First-principles data

- CO2 adsorbed on bare α-quartz SiO2(0001), closed by siloxane bridges, coverage 0.70 per nm², intact: HSE06-D3//r2SCAN+rVV10 (remark: not checked against measurements) adsorption energy (negative if bound) -0.22 eV
- Al(N(CH3)2)2(CH3) adsorbed on Al-terminated Al3Ta(110): rev-vdW-DF2 (remark: this method missed its lab check) adsorption energy (negative if bound) -2.88 eV, formation energy (against Al(s), CH4(g), NH3(g) and H2(g)) 1.03 eV
- CHCF on the (111) surface of iridium: rev-vdW-DF2 (remark: this method missed its lab check) adsorption energy (negative if bound) -3.73 eV, formation energy (against CH4(g), HF(g) and H2(g)) 2.20 eV
- SiMe3(NMe2) adsorbed on hydroxylated α-Al2O3(0001), with 15.3 bridging OH per nm², coverage 0.73 per nm², intact: RPA@PBEsol//r2SCAN+rVV10 (remark: not checked against measurements) adsorption energy (negative if bound) -0.52 eV